First-principles data

ωB97M-V/C-PCM//B3LYP-D4 predicts that the aqueous oxidation of the Si-Si bond of SiH(SiH3)2-SiH3 (a cluster model of silicon) by H2O2 (1 further explicit water, etchant at 1 mol/L, an alternative to the lowest path found, one-step oxidation) (remark: this method missed its lab check) has a Gibbs free energy barrier at 25 °C (largest rise from the reactants or any preceding minimum) of 158.5 kJ/mol. r²SCAN+rVV10 predicts that the band of the torsion of OH bonded to Zr (one mode per cell) at the reacting site before the step Zr-O-H* + Hf(NMe2)4 → Zr-O-Hf(NMe2)3* + HNMe2 (earlier: ZrCl4 binds at O-H and loses Cl as HCl, then H2O replaces the grafted group's Cl with OH, releasing HCl (three times)) on α-cristobalite SiO₂(101) surface with 4.9 single silanol groups per nm² (1.6 nm² surface cell) (remark: not checked against measurements; less sure, as it couples to atoms that were held) has an out-of-plane IR intensity per cell of 24 km/mol. PW6B95-D3(BJ)//ωB97X-D3(BJ) predicts that gas-phase ligand exchange between PtF₆ and In(CH₃)₃ to form Pt(CH₃)F₅ and In(CH₃)₂F (remark: not checked against measurements; one step's saddle wasn't found in DFT; strong spin-orbit coupling is left out) has a TS enthalpy at 298 K vs. separated reactants (triplet path, step 2 of 2) of -346.4 kJ/mol. r²SCAN with half a core hole predicts that an O atom (neighbours Zn at 1.89 Å (which has 3 O), Zn at 2.07 Å (4 O), In at 2.29 Å (6 O), In at 2.32 Å (5 O); 2.3 Å from the defect) at an O vacancy (charge 0; the missing O was bonded to 5 Zn; nearest metals Zn at 1.7 Å, Zn at 1.8 Å, Zn at 2.0 Å, Zn at 2.1 Å and Zn at 2.5 Å) in amorphous indium zinc oxide with an atomic In:Zn ratio of 1:2 (remark: such values missed their lab check; a learned potential made the glass; it may ionize in a larger cell) has an oxygen K-edge absorption threshold shift ΔE relative to the same atom in the absence of the defect of -0.19 eV and a centre-of-gravity shift of the O K-edge absorption spectrum with respect to the same atom in the defect-free cell of -0.14 eV. r²SCAN+rVV10 predicts that the band of the rock of CH3 bonded to N (the 3rd highest in wavenumber of 3 such; 4 modes per cell) at the reacting site after the step Si-H* + HfCp(NMe2)3 → Si-Hf(C5H5)(NMe2)2* + HNMe2 on Si(100)-(2×1), with one H on each dimer atom (1.2 nm² cell) (remark: not checked against measurements; the product may have lower forms) has an out-of-plane IR intensity per cell of 2.1 km/mol. r²SCAN gives an O atom (bonded to 3 In and 1 Ga; 3.69 Å from the defect) at an O vacancy (charge +2; the missing O was bonded to 1 In, 2 Ga and 1 Zn; nearest metals In at 2.4 Å, Ga at 2.5 Å, Zn at 2.7 Å, Ga at 2.8 Å and Zn at 3.2 Å) in amorphous oxide with a metal composition of In:Ga:Zn = 1:4:1 (remark: not checked against measurements; a learned potential made the glass; includes a lasting rearrangement of the glass; without the cell's charged background, about 0.2 eV higher per unit of positive charge; with the core hole its sign may differ) an initial-state O 1s core-level binding energy shift relative to the O average in the defect-free film of -0.22 eV and an initial-state O 1s core-level shift (CLS) from the same atom's binding energy in the pristine structure of -0.19 eV. LAK ΔSCF on r²SCAN geometries gives a Ga atom (neighbours O at 1.82, 1.90, 1.98 and 2.25 Å; H at 1.67 Å; nearest metal Zn at 2.87 Å; 1.67 Å from the defect) at an O vacancy holding two H (charge 0; as two H on metals; the missing O was bonded to 2 Ga and 1 Zn; nearest metals Ga at 1.8 Å, Zn at 2.0 Å, Zn at 3.0 Å, Zn at 3.1 Å and Ga at 3.2 Å) in amorphous gallium zinc oxide with an atomic Ga:Zn ratio of 1:1 (remark: not checked against measurements; a learned potential made the glass; includes a lasting rearrangement of the glass) a Ga 2p core-level binding energy shift relative to the Ga average in the defect-free film of 0.41 eV. DD-PBE0 on HSE06 geometries gives Ga_{Zr}-F_{O} in monoclinic ZrO₂ (P2₁/c) (charge -1, spin 1/2, on the O site with 3 Zr at a mean 2.09 Å, about C1 symmetry, nucleus: O with 1 Ga at 2.04 Å and 3 Zr at 2.13 to 2.25 Å, 2.04 Å from the atom with the most spin) (remark: this charge is never the stable one) a ¹⁷O hyperfine coupling (Axx + Ayy + Azz)/3 of -51.8 MHz, an A_dip(¹⁷O) (A∥ = A_iso + 2A_dip) of -3.91 MHz, a nuclear quadrupole coupling constant of ¹⁷O of -2.11 MHz and a Voronoi spin population of the atom of 0.036 electrons. TASK on r²SCAN+rVV10 geometries gives Zr-substituted 2H-MoTe₂ (P63/mmc, 4.17% of Mo replaced, N_Zr = 5.4×10²⁰ cm⁻³) (bulk layered host, neutral dopants in periodic supercell geometry, lattice held at undoped r2SCAN+rVV10 values, site sym. mm2, w/o SOC) (remark: not checked against measurements; another form is close in energy, and other methods may prefer it) a total spin moment per impurity of 2 Bohr magnetons, a μ(Zr) of 0.13 Bohr magnetons and a magnetic moment μNN on the neighbors of Zr of -0.18 Bohr magnetons. HSE06 on r²SCAN geometries gives an In atom (bonded to 5 O; 3.12 Å from the defect) at an O vacancy with one H 4.1 Å away (charge -1; as H on metal; the missing O was bonded to 2 In and 2 Zn; the metals nearest to the vacant site are Zn at 1.6 Å, In at 1.8 Å, In at 2.5 Å, In at 3.1 Å and Zn at 3.3 Å) in amorphous indium zinc oxide with an atomic In:Zn ratio of 1:1 (remark: such values missed their lab check, which had only other elements; a learned potential made the glass; metals trap two of the electrons, and in HSE06 such forms are almost never as stable as charge +1) a QCC C_Q for In-115 of 265 MHz. dielectric-dependent r²SCAN hybrid on r²SCAN geometries gives substitutional P on the Si site at the C core of the basal 90° Shockley partial dislocation in SiC (P6₃mc) (4H polytype, Burgers vector 1/3⟨1-100⟩, line along ⟨11-20⟩, glide plane (0001), core structure: glide set, with the single-period reconstruction, one defect per 12.3 Å of line) (remark: the same calculation in r2SCAN missed its lab check in Si; the clean core has a lower form, which was corrected for) a segregation energy to the dislocation for charge state +1, sign chosen so that positive means attraction of 0.31 eV. r²SCAN+rVV10 predicts that a single Si adatom on clean GaAs(110) (remark: this method missed its lab check on barriers; the adatom is metastable, as it's lower once it enters or rearranges the surface) has an adatom migration barrier for hopping in the most favourable direction of 0.540 eV and a surface migration energy by the hopping mechanism, second easiest direction of 1.046 eV.